Computed values

We ran r2SCAN+rVV10 on PdNiNb (space group I4mm) and found that its density of states within about 0.2 eV of the Fermi level is 0.576 states/eV per atom and its mean Fermi velocity is 3.625 10⁵ m/s.
We ran revTPSS on Ni2PdHfGe2 (space group P4mm) ((001)-plane biaxial strain: +3%, cell clamped out of plane) and found that its density of states within about 0.2 eV of the Fermi level is 1.007 states/eV per atom.
We ran N12 on MnTaTe4 (space group P2/m) and found that its density of states within about 0.2 eV of the Fermi level is 0.680 states/eV per atom, its spin polarisation near the Fermi level is -0.24 % and its largest spin moment on one atom is 3.196 μB.
We ran r2SCAN+SOC on Ti2MoSiC4 (space group P3m1) and found that its density of states within about 0.2 eV of the Fermi level is 0.312 states/eV per atom.
When PdBi2 (space group Fm-3m) is calculated with PBEsol, the density of states within about 0.2 eV of the Fermi level is 0.337 states/eV per atom and the mean Fermi velocity is 8.402 10⁵ m/s.
We ran PBEsol on lithium indium telluride (space group R-3m) and found that its density of states within about 0.2 eV of the Fermi level is 0.292 states/eV per atom, its mean Fermi velocity is 3.510 10⁵ m/s, its shear modulus (Hill average) is 20.35 GPa, its Young's modulus (Hill average) is 51.00 GPa, its elastic constant C11 is 70.58 GPa and its elastic constant C12 is 24.93 GPa.
We ran HSE06 on molybdenum monocarbide (space group Cmcm) (lattice fixed to that of MoB) and found that its density of states within about 0.2 eV of the Fermi level is 0.337 states/eV per atom and its mean Fermi velocity is 7.021 10⁵ m/s.
We ran r2SCAN+SOC on TaWMo2C4 (space group P3m1) and found that its density of states within about 0.2 eV of the Fermi level is 0.313 states/eV per atom.
When Zr3O (space group R-3c) (lattice fixed to that of Zr3N) is calculated with r2SCAN, the density of states within about 0.2 eV of the Fermi level is 0.376 states/eV per atom.
We ran r2SCAN on Ta2MoC2Si (space group I4mm) and found that its density of states within about 0.2 eV of the Fermi level is 0.466 states/eV per atom, its Drude plasma energy (mean over directions) is 4.151 eV, its Drude plasma energy (in the basal plane) is 4.989 eV, its Drude plasma energy (along c) is 1.380 eV, its resistivity times mean free path, ρλ (mean over directions) is 13.21 10⁻¹⁶ Ω m² and its resistivity times mean free path, ρλ (in the basal plane) is 9.400 10⁻¹⁶ Ω m².
We ran HSE06 on Zr2Ti (space group I4/mmm) (lattice fixed to that of HfZr2) and found that its density of states within about 0.2 eV of the Fermi level is 1.303 states/eV per atom and its mean Fermi velocity is 2.975 10⁵ m/s.
When InZnBa4 (space group P4/mmm) is calculated with MS0 (remark: doubtful), the density of states within about 0.2 eV of the Fermi level is 0.725 states/eV per atom.
We ran HSE06 on RhCaP (space group P63/mmc) and found that its density of states within about 0.2 eV of the Fermi level is 0.490 states/eV per atom.
We ran r2SCAN on Au3AsTe4 (space group I-42m) (biaxially strained by +2.25% in the (001) plane) and found that its density of states within about 0.2 eV of the Fermi level is 0.428 states/eV per atom, its energy relative to the unstrained cell is 3.528 meV/atom and its mean in-plane stress, positive in tension is 0.796 GPa.
When CdPd3 (space group Pm-3m) is calculated with r2SCAN, the density of states within about 0.2 eV of the Fermi level is 0.919 states/eV per atom.
We ran r2SCAN on AlW4MgC2 (space group P-6m2) and found that its density of states within about 0.2 eV of the Fermi level is 0.535 states/eV per atom.
We ran WC on Zn3Ag2 (space group R-3m) and found that its density of states within about 0.2 eV of the Fermi level is 0.214 states/eV per atom.
We ran rev-vdW-DF2 on HfNbRh6 (space group P4/mmm) and found that its density of states within about 0.2 eV of the Fermi level is 0.632 states/eV per atom.
We ran vdW-DF2 on Pd2IrNb3 (space group P4/mmm) and found that its density of states within about 0.2 eV of the Fermi level is 0.915 states/eV per atom.
When WRuCoNi (space group Pmmm) (+3% biaxial strain in the (001) plane, other dimensions held) is calculated with OFR2, the density of states within about 0.2 eV of the Fermi level is 0.708 states/eV per atom, the mean Fermi velocity is 3.029 10⁵ m/s, the spin polarisation near the Fermi level is 2.32 % and the largest spin moment on one atom is 0.922 μB.
When CuSnO2 (space group P63/mmc) is calculated with LDA+SOC, the density of states within about 0.2 eV of the Fermi level is 0.563 states/eV per atom, the largest spin moment on one atom is 0.593 μB and the largest orbital moment on one atom, in size is 0.064 μB.
When ordered ZrCuGe0.5Si0.5Sb (space group P-4m2) is calculated with PBEsol, the density of states within about 0.2 eV of the Fermi level is 0.209 states/eV per atom, the shear modulus (Hill average) is 54.10 GPa, the Young's modulus (Hill average) is 140.2 GPa, the elastic constant C11 is 195.3 GPa, the elastic constant C12 is 88.25 GPa and the elastic constant C13 is 89.61 GPa.
We ran MS0 on Ag2AuPt (space group P4mm) and found that its density of states within about 0.2 eV of the Fermi level is 0.363 states/eV per atom and its mean Fermi velocity is 8.908 10⁵ m/s.
We ran HSE06 on VMgGe (space group P4/nmm) (pressure: 6 GPa) and found that its density of states within about 0.2 eV of the Fermi level is 0.417 states/eV per atom.
We ran rVV10 on ZrSn2Se6 (space group R-3) (biaxially strained by -2.4% in the (0001) plane) and found that its density of states within about 0.2 eV of the Fermi level is 0.258 states/eV per atom, its energy relative to the unstrained cell is 7.820 meV/atom and its mean in-plane stress, positive in tension is -2.063 GPa.
When Hf3SSe4Te (space group P3m1) ([11-20] axis strained uniaxially by -1%) is calculated with vdW-DF2, the density of states within about 0.2 eV of the Fermi level is 0.183 states/eV per atom.
When MgLa2 (space group Cmcm) is calculated with optB86b-vdW, the density of states within about 0.2 eV of the Fermi level is 1.103 states/eV per atom.
When Au4MnHf (space group C2/m) is calculated with LDA (VWN), the density of states within about 0.2 eV of the Fermi level is 0.394 states/eV per atom, the spin polarisation near the Fermi level is 25.52 % and the largest spin moment on one atom is 3.978 μB.
We ran r2SCAN+SOC on ZrMo3Ga2C2 (space group P3m1) and found that its density of states within about 0.2 eV of the Fermi level is 0.428 states/eV per atom.
When Hf3Sb (space group Pm-3m) is calculated with PBEsol, the density of states within about 0.2 eV of the Fermi level is 1.080 states/eV per atom, the mean Fermi velocity is 3.409 10⁵ m/s, the Drude plasma energy (mean over directions) is 4.601 eV and the resistivity times mean free path, ρλ (mean over directions) is 10.06 10⁻¹⁶ Ω m².
When Rh3Ca2As (space group R-3m) (biaxially strained by -0.5% in the (0001) plane) is calculated with HSE12s, the density of states within about 0.2 eV of the Fermi level is 0.372 states/eV per atom, the energy relative to the unstrained cell is 0.498 meV/atom and the mean in-plane stress, positive in tension is -1.076 GPa.
We ran r2SCAN on D019 Co3Mo and found that its density of states within about 0.2 eV of the Fermi level is 0.622 states/eV per atom, its spin polarisation near the Fermi level is 21.84 % and its largest spin moment on one atom is 0.824 μB.